Calculations on MgCa3C4N8 [#166] with DFT (LDA) (remark: doubtful: it includes the strain energy of another functional's geometry) yield a ΔEf of -0.98 eV/atom.
With optPBE-vdW, we obtain for iron carbide (Fe3C2) [#63] (remark: doubtful: it includes the strain energy of another functional's geometry) a ΔEf of 0.16 eV/atom.
With SevenNet-0 (machine-learned potential), we obtain for intermetallic Y2Pt4ZnPb3 [#115] a ΔEf of -0.49 eV/atom.
Calculations on calcium lanthanum oxide (CaLa2O4) [#227] with DFT-r2SCAN yield a ΔEf of -3.46 eV/atom.